We ran HISS on a Ga vacancy near the interface of SiO2 on the polar faces of GaN (5.9 Å into the GaN from interface 1, the Ga face, (0001), of GaN against SiO2, at a site bonded to 4 N, Fermi level at the VBM of GaN, against α-Ga) (remark: one site in one model; not converged with the cell's size; an unsure charge correction; a hybrid's energy for a metal is a doubtful reference; not checked against measurements) and found that its formation energy (charge -2) is 11.74 eV and its formation energy (charge -3) is 14.29 eV. When Si* on Ru(0001) with 12.6 pre-adsorbed Si* per nm² (surface cell area 1.59 nm²) is calculated with rev-vdW-DF2 (remark: this method missed its lab check on clean surfaces; the layer has a lower arrangement that the search missed; the search may have missed a lower arrangement of the layer), the formation energy (against SiH4(g) and H2(g)) is -0.83 eV. We ran RPBE//rev-vdW-DF2 on Ir(CH2CHCHCH)Cp adsorbed on Ir(100) (remark: the same calculation in rev-vdW-DF2 missed its lab check) and found that its formation energy (against Ir(s), CH4(g) and H2(g)) is 9.73 eV. When amorphous indium gallium zinc oxide (In:Ga:Zn = 2:1:1 in atomic ratio) with interstitial chlorine (at a site where it rests at charge -1 as a chloride ion, with Cl bonded to Zn at 2.42 Å, In at 2.55 Å, Zn at 2.69 Å, Fermi level at the conduction band minimum, against ½Cl2) is calculated with HISS (remark: a learned potential made the glass; not checked against measurements; one site in one model), the formation energy (charge -1) is -1.72 eV. When a Ge vacancy near the SiO2/Si0.75Ge0.25(110) interface (Si0.75Ge0.25 strained to Si) (2.6 Å into the Si0.75Ge0.25 from interface 2, at a site bonded to 4 Si, Fermi level at the VBM of Si0.75Ge0.25, against Ge) is calculated with DFT-HSE06 (remark: one site in one model; includes a wider rearrangement of the stack; the defect moves or rebonds away from this site; not converged with the cell's size; not checked against measurements), the formation energy (charge 0) is 3.50 eV. We ran optB88-vdW//rev-vdW-DF2 on WO(ads) on Si-terminated t-WSi2(112) (O precoverage = 12.1 nm⁻²) (surface cell area 1.24 nm²) (remark: the same calculation in rev-vdW-DF2 missed its lab check on clean surfaces; the surface itself rearranges; the layer rearranges into a higher form than its reference, and a lower one may exist; may include a further rebuilding of the surface) and found that its formation energy (against W(s), H2O(g) and H2(g)) is 1.62 eV and its change in adsorption energy from the clean surface (positive if weaker) is 2.13 eV. We ran HSE06 (relaxed in HSE06) on interstitial O in amorphous In-Zn oxide (In:Zn = 5:1) (at a site where it rests at charge 0 as a peroxide ion, with O bonded to Zn at 1.98 Å, Zn at 2.05 Å, In at 2.22 Å, and O bonded to Zn at 2.01 Å, In at 2.42 Å, In at 2.44 Å, Fermi level at the conduction band minimum, against ½O2) (remark: a learned potential made the glass; not checked against measurements, and a related check on crystals missed; one site in one model; a lower form of another sort isn't counted) and found that its formation energy (charge -1) is 0.70 eV. When cyclo[C(CH)CHCHCHCH](ads) on Rh(100) is calculated with r2SCAN+rVV10//rev-vdW-DF2 (remark: the same calculation in rev-vdW-DF2 missed its lab check), the formation energy (against CH4(g) and H2(g)) is 5.13 eV. We ran RPBE//rev-vdW-DF2 on N(CH3)2 adsorbed on Ru/Si-terminated CsCl-type RuSi(110) precovered with 6.2 C per nm² (0.97 nm² cell) (remark: the same calculation in rev-vdW-DF2 missed its lab check on clean surfaces; the surface itself rearranges; may include a further rebuilding of the surface) and found that its formation energy (against CH4(g), NH3(g) and H2(g)) is 1.48 eV and its change in adsorption energy from the clean surface (positive if weaker) is -1.20 eV. When Ni(iPr-dad) adsorbed on Ni/Si-terminated NiSi(010) (axes b < a < c) (iPr-dad: 1,4-diisopropyl-1,4-diazabutadiene) is calculated with rev-vdW-DF2 (remark: this method missed its lab check; the surface itself rearranges), the formation energy (against Ni(s), CH4(g), NH3(g) and H2(g)) is 4.79 eV. We ran HISS on indium substituting for hafnium near the interface of amorphous HfO2 on amorphous InGaZn4O7 (a-HfO2, 2.0 Å from interface 2, 8-fold O-coordinated site, EF = VBM of a-InGaZn4O7, μ referenced to tetragonal In and hcp Hf) (remark: one site in one model; not converged with the cell's size; a hybrid's energy for a metal is a doubtful reference; not checked against measurements) and found that its formation energy (charge -1) is 9.72 eV. When H_i near the interfaces of Hf0.5Zr0.5O2 with a SiO2 interlayer on Si(001) (2.3 Å into the amorphous Hf0.5Zr0.5O2 from interface 2, the first interface of SiO2 with Hf0.5Zr0.5O2, bonded to 1 O at charge +1, bonded to 2 Hf at charge -1, Fermi level at the VBM of Si, against H2 molecules) is calculated with DFT-HSE06 (remark: one site in one model; includes a wider rearrangement of the stack; the H stays a proton, with its electrons on the stack's own atoms; not checked against measurements), the formation energy (charge 0) is 0.67 eV. We ran HISS on the Al_Si defect near the polar-face SiO2/4H-SiC interface (5.9 Å into the 4H-SiC from interface 1, the Si face, (0001), of 4H-SiC against SiO2, at a site bonded to 4 C, Fermi level at the VBM of 4H-SiC, against fcc Al and Si) (remark: one site in one model; a hybrid's energy for a metal is a doubtful reference; not checked against measurements) and found that its formation energy (charge 0) is 2.07 eV and its formation energy (charge -1) is 2.84 eV. When H interstitial near the Ge(001) interface with SiO2 (4.2 Å from interface 2 into the Ge, 2×Ge bonds at Q = +1, 1×Ge bonds at Q = -1, EF at Ge valence-band top, chemical potential from the isolated H2 molecule) is calculated with DFT-r2SCAN (remark: one site in one model; not checked against measurements), the formation energy (charge 0) is 1.32 eV. When SiH3 on Si/Mo(321) at an Si precoverage of 5.4 atoms/nm² (surface cell area 1.11 nm²) is calculated with r2SCAN+rVV10//rev-vdW-DF2 (remark: the same calculation in rev-vdW-DF2 missed its lab check on clean surfaces; an adsorbed state may be short-lived), the formation energy (against SiH4(g) and H2(g)) is -2.09 eV and the change in adsorption energy from the clean surface (positive if weaker) is 0.65 eV. When Cl occupying the oxygen site in a-InGaZnO4 cooled from the melt at 270 K/ps (original O coordination: 1 Ga at 1.84 Å, 2 Zn at 2.05 and 2.18 Å, 1 In at 2.14 Å, electron chemical potential at the CBM, referred to half a molecule each of Cl2 and O2) is calculated with DFT-HSE06 (remark: a learned potential made the glass; not checked against measurements; one site in one model; includes a lasting rearrangement of the glass), the formation energy (charge +1) is 2.17 eV.